{"formula": "gaseous TiH(iPr)3⁻", "case": "doublet, anion of: hydridotriisopropyltitanium", "xc": "ωB97X-D3(BJ)", "Ti–H distance (center to ligand) [angstrom]": 1.842, "shortest centre–ligand Ti–C bond distance [angstrom]": 2.161, "longest Ti(center)–C(ligand) distance [angstrom]": 2.175, "min ∠C-Ti-C [deg]": 103, "max. bond angle C-Ti-C [deg]": 114, "min ∠C-Ti-H [deg]": 106}